First-principles data

## orthorhombic ordered Mg0.5Hg0.5Se (Pmn2_1)
DFT (PBEsol) results
bulk modulus K: 48 GPa